Formula  System  Method  Remark  E_vac − E_CBM [eV]
Ge2SeTe  two-dimensional structure  HSE12  -  3.5
WMoO6 (tungsten molybdenum oxide)  two-dimensional structure, strained +1.6% along both in-plane axes  TASK  doubtful  6.4
SnGeS4  two-dimensional structure, constrained to the SnGeSe4 lattice  PBEsol+D3  -  5.7
ScAlCl6 (scandium aluminum chloride)  two-dimensional structure  SCAN  -  4.0
Sn2SeTe  two-dimensional structure, strained +2% along both in-plane axes  r2SCAN meta-GGA  -  3.4
InSiTe3  two-dimensional structure, strained +3% along both in-plane axes  HSEsol  -  4.6
BiSbTe3  two-dimensional structure  HSE06@PBE  -  4.1
TiCl3 (titanous chloride)  two-dimensional structure, uniaxial strain of +2% parallel to the shortest primitive vector  r2SCAN meta-GGA  -  5.2
HfZrTi2Se8 (hafnium zirconium titanium selenide)  two-dimensional structure  MS2  -  5.3
As2Te3 (diarsenic tritelluride)  two-dimensional structure  DFT (PBEsol)  -  4.1
Ga2Si2P3Br3  two-dimensional structure  N12-SX  doubtful  3.4
WMoS3Te  sheet, +1.6% biaxial strain in its plane  optB88-vdW  doubtful  5.0
BiTeCl (bismuth tellurium chloride)  two-dimensional structure  DFT (PBEsol)  doubtful  4.1
PbFI  two-dimensional structure  DFT-LDA  -  4.5
Sn3TeSeS4  two-dimensional structure  rSCAN  doubtful  5.1
Sb4SSeTe4  two-dimensional structure  HSE06@PBE  doubtful  3.9